a-SiO$_2$ with an OH site density of 4.1 sites/nm², reaction C4H12NSi* + H2 → C4H13NSi + H* at a full inhibitor layer of bis(dimethylamino)dimethylsilane (bound by SiMe2(NMe2)2 + H* → SiC4H12N* + C2H7N; 2.1 per nm²), in-plane cell area 1.45 nm², pressure of the gas 10 Pa
functional: transition-state theory on r²SCAN+rVV10
remark: this method missed its lab check on layers' densities and losses; one patch of a glass that a learned potential made; the slab has a lower form
log10 of the rate constant of desorption of the gaseous product in s⁻¹ (250 °C): 11.6
log10 of the reaction probability per collision (250 °C): -27.2

dissociative ionization of gaseous SiOFBr into SiOBr + F⁺ + 2 e⁻ by electron impact
functional: PBE0-D3(BJ)//ωB97X-D3(BJ)
remark: not checked against measurements
thermochemical threshold energy at 0 K: 23.27 eV

unsupported (011) nanosheet comprising 8 cationic layers of orthorhombic Pca21-ZrO$_2$, bulk polarization along c, 1×2 supercell, OH⁻ on the positive termination and H⁺ on the negative one, each at a coverage of 3 per 76 Å² cell
functional: r²SCAN+rVV10
remark: not checked against measurements; it may have no barrier to the lower form; sensitive to the arrangement of H; only metastable; the k-mesh can miss a band edge
ionisation energy (polarization's positive face): 6.37 eV
ionisation energy (polarization's negative face): 6.40 eV
electron affinity (polarization's positive face): 2.53 eV
electron affinity (polarization's negative face): 2.56 eV
calculated band gap (counting any surface states): 3.84 eV

one Ga atom on free-standing graphene with a divacancy whose 4 rim atoms are replaced by O, where it lands
functional: r²SCAN+rVV10
remark: this method missed its lab check
distance from the sheet's mid-plane: 1.50 Å